We ran ωB97M-V/SMD//B3LYP-D4 with no outer waters on [Ru(C2H3N3)(H2O)5]²⁺(aq) (octahedral, singlet, ligand bound by 1 ring N, protonated at ring N; ligand, in any protonation state: 1,2,4-triazole) and found that its E(HOMO) is -8.166 eV, its ε_LUMO (orbital may be diffuse) is 0.428 eV, its continuum solvation energy is -823.2 kJ mol⁻¹ and its dipole moment about the center of mass is 4.98 D. When aqueous [Hg(NH3)2(H2O)3]²⁺ (trigonal bipyramidal, singlet) is calculated with ωB97M-V/SMD//B3LYP-D4 with no outer waters, the E(HOMO) is -10.977 eV, the ε_LUMO (orbital may be diffuse) is 0.199 eV, the continuum solvation energy is -884.4 kJ mol⁻¹ and the dipole moment about the center of mass is 6.18 D. When [Ni(CH2N5)(OH)(H2O)4]⁰(aq) (octahedral, triplet, ligand bound by 1 ring N; ligand, in any protonation state: 5-aminotetrazolate) is calculated with ωB97M-V/SMD//B3LYP-D4 with no outer waters, the E(HOMO) is -8.666 eV, the ε_LUMO (orbital may be diffuse) is 0.645 eV, the continuum solvation energy is -161.0 kJ mol⁻¹ and the molecular dipole moment is 4.81 D. When [LaCl(H2O)7]²⁺(aq) (tetragonal antiprism in the singlet state) is calculated with ωB97M-V/SMD//B3LYP-D4 with no outer waters, the E(HOMO) is -10.052 eV, the ε_LUMO (orbital may be diffuse) is 0.235 eV, the continuum solvation energy is -1005.8 kJ mol⁻¹ and the dipole moment about the center of mass is 18.73 D. When the monoanion [TaO(C6H4O2)(OH)2(H2O)]⁻ in water solution (distorted octahedral, singlet, ligand bound by 2 phenolic O; ligand, in any protonation state: catecholate) is calculated with ωB97M-V/SMD//B3LYP-D4 with no outer waters, the E(HOMO) is -7.656 eV, the ε_LUMO (orbital may be diffuse) is 0.801 eV, the continuum solvation energy is -323.0 kJ mol⁻¹ and the dipole moment about the center of mass is 12.88 D. When [MoO2(C2H4NO2)(OH)(H2O)]⁰(aq) (distorted octahedral, singlet, ligand bound by 1 O on N and 1 carbonyl O, protonated at amide N; ligand, in any protonation state: acetohydroxamate) is calculated with ωB97M-V/SMD//B3LYP-D4 with no outer waters, the E(HOMO) is -9.483 eV, the ε_LUMO (orbital may be diffuse) is 0.066 eV, the continuum solvation energy is -127.9 kJ mol⁻¹ and the molecular dipole moment is 14.25 D. We ran ωB97M-V/SMD//B3LYP-D4 with no outer waters on aqueous [Ti(NH2O)(OH)(H2O)4]²⁺ (distorted pentagonal bipyramidal, singlet, ligand bound by 1 O on N and 1 amine N; ligand, in any protonation state: hydroxylamine) and found that its E(HOMO) is -11.267 eV, its ε_LUMO (orbital may be diffuse) is -0.116 eV, its continuum solvation energy is -956.2 kJ mol⁻¹ and its dipole moment about the center of mass is 11.62 D. When [Co(C6H5O)(H2O)5]⁺(aq) (octahedral, quartet, ligand bound by 1 phenolic O; ligand, in any protonation state: phenolate) is calculated with ωB97M-V/SMD//B3LYP-D4 with no outer waters, the E(HOMO) is -8.035 eV, the ε_LUMO (orbital may be diffuse) is 0.497 eV, the continuum solvation energy is -321.8 kJ mol⁻¹ and the dipole moment about the center of mass is 11.93 D. When the [VF5(H2O)]²⁻ anion in water (octahedral triplet, two unpaired electrons) is calculated with ωB97M-V/SMD//B3LYP-D4 with no outer waters, the E(HOMO) is -8.082 eV, the ε_LUMO (orbital may be diffuse) is 0.923 eV, the continuum solvation energy is -956.8 kJ mol⁻¹ and the dipole moment about the center of mass is 9.71 D. We ran ωB97M-V/SMD//B3LYP-D4 with no outer waters on aqueous [MoO2(C2O4)(H2O)2] (distorted octahedral, singlet, ligand bound by 2 carboxyl O; ligand, in any protonation state: oxalate) and found that its E(HOMO) is -10.414 eV, its ε_LUMO (orbital may be diffuse) is -0.909 eV, its continuum solvation energy is -206.9 kJ mol⁻¹ and its molecular dipole moment is 17.68 D. When aqueous [PtCl4]²⁻ (square planar, singlet) is calculated with ωB97M-V/SMD//B3LYP-D4 with no outer waters, the E(HOMO) is -8.324 eV, the ε_LUMO (orbital may be diffuse) is 0.495 eV, the continuum solvation energy is -717.4 kJ mol⁻¹ and the dipole moment about the center of mass is 0.00 D. We ran ωB97M-V/SMD//B3LYP-D4 with no outer waters on the solute C4H13N3 in liquid H2O (singlet; ligand, in any protonation state: diethylenetriamine) and found that its E(HOMO) is -8.738 eV, its ε_LUMO (orbital may be diffuse) is 1.395 eV, its continuum solvation energy is -45.1 kJ mol⁻¹ and its molecular dipole moment is 3.00 D.